| compound | symmetry | case | theory | remark | maximum zone-center phonon frequency (no LO-TO splitting) [cm^-1] |
|---|---|---|---|---|---|
| ordered Hf0.5Ti0.5S2 | P-3m1 | ε_biax = +2% in the (0001) plane, all other strains zero | PET-OMat-S+D3(BJ) (machine-learned potential) | without LO-TO splitting | 340 |
| MgAg2 | Immm | -2.25% uniaxial strain along [001], other dimensions held | PET-MAD-S 1.6 (machine-learned potential) | without LO-TO splitting | 229 |
| Ti2MoNbRu4 | Pmmm | - | PET-MAD-S 1.6 (machine-learned potential) | without LO-TO splitting | 334 |
| Mg2Co | P6222 | - | MACE-MPA-0 (machine-learned potential) | without LO-TO splitting | 282 |